Calculations on aqueous [VO(H3SiO4)(H2O)4]⁺ (octahedral, doublet, ligand bound by 1 O, protonated at O ×3; ligand, in any protonation state: silicate) with B3LYP-D4/C-PCM with 12 explicit outer waters yield a mean length of the bonds between V and ligand O of 1.934 angstrom, a mean V–oxo bond distance of 1.597 angstrom, an average V–OH₂ bond length of 2.118 angstrom, a number of hydrogen bonds donated to outer-sphere water molecules of 9 and a number of H-bonds accepted from outer-shell waters of 3.